DFT results

Q: What does MS1 give for a (100) slab of tetragonal Al2 Ba1 Pt2 (P4/nmm) (11.1 Å film)?
A: The density of states N(E) averaged over approximately E_F ± 0.2 eV is 0.505 states/eV per atom.

Task: estimate the HISS result for a (10-11)-oriented slab of Sr1 Zn2 (about 14 Å thick, with Eu for the outermost Sr).
Answer: density of states N(E) averaged over approximately E_F ± 0.2 eV 0.569 states/eV per atom, spin polarisation near the Fermi level 1.53 % and largest on-site spin moment 7.081 Bohr magnetons

Q: What does r²SCAN+rVV10 give for a (110) slab of tetragonal Ni2 Rh1 Sc3 (P4/mmm) (8.9 Å film)?
A: The density of states N(E) averaged over approximately E_F ± 0.2 eV is 0.563 states/eV per atom.

Q: What does HSEsol give for a (110)-oriented slab of Al1 Nb1 Rh1 Ru1 (about 8 Å thick)?
A: The density of states N(E) averaged over approximately E_F ± 0.2 eV is 0.372 states/eV per atom.

Q: What does HSE06 give for a (100) slab of tetragonal Ta4 W1 (I4/m) (3.6 Å film)?
A: The density of states N(E) averaged over approximately E_F ± 0.2 eV is 1.062 states/eV per atom.

Q: What does r2SCAN give for a (100) slab of tetragonal Ba1 Pd2 Sn2 (P4/nmm) (9.5 Å film)?
A: The density of states N(E) averaged over approximately E_F ± 0.2 eV is 0.573 states/eV per atom.

Task: estimate the BEEF-vdW result for a (11-20) slab of rhombohedral As1 Ba2 Ga1 Pt6 (R-3m) (13.4 Å film).
Answer: density of states N(E) averaged over approximately E_F ± 0.2 eV 0.459 states/eV per atom

Q: What does WC give for a (10-11) slab of D019 Fe3Ge (12.0 Å film)?
A: The density of states N(E) averaged over approximately E_F ± 0.2 eV is 0.900 states/eV per atom, the spin polarisation near the Fermi level is -14.79 % and the largest on-site spin moment is 2.358 Bohr magnetons.

Task: estimate the N12 result for monoclinic Ag4 Al3 Cu1 (P2/m).
Answer: density of states N(E) averaged over approximately E_F ± 0.2 eV 0.254 states/eV per atom

Q: What does r2SCAN give for ZrCuGa (P-6m2)?
A: The density of states N(E) averaged over approximately E_F ± 0.2 eV is 0.282 states/eV per atom.

Task: estimate the LDA result for a (100)-oriented slab of Hf2 Si1 (about 10 Å thick).
Answer: density of states N(E) averaged over approximately E_F ± 0.2 eV 0.713 states/eV per atom

Task: estimate the MS-B86bl result for a (10-10) slab of hexagonal Al3 Au2 Hf3 Rh1 (P-62m) (17.3 Å film).
Answer: density of states N(E) averaged over approximately E_F ± 0.2 eV 0.485 states/eV per atom